Simulation summary

- the reaction NH3* + O* → NH2* + OH* on Ru(0001) precovered with 7.9 O per nm², 1.02 nm² cell: RPBE//rev-vdW-DF2 (remark: no saddle was found on the path) energy of the highest point on the proposed reaction path with respect to the isolated adsorbed products 0.45 eV, gas-referenced peak energy of the proposed pathway relative to that on the bare surface 0.81 eV
- Si2H6* dissociation to SiH3SiH2* and H* on N(CH3)2-precovered (3.7 nm⁻²), Si-terminated C54-TiSi2(111), lateral cell area: 1.36 nm²: rev-vdW-DF2 (remark: this method missed its lab check on clean surfaces' barriers; the layer rearranges into a higher form than its reference, and a lower one may exist; the barrier may be far too high, as the top wasn't joined to the reactant; no saddle, as the path falls straight to the products) energy of the highest point on the proposed reaction path with respect to the isolated adsorbed products 1.10 eV, apparent activation energy along the proposed path, relative to the reactant in the gas phase 0.42 eV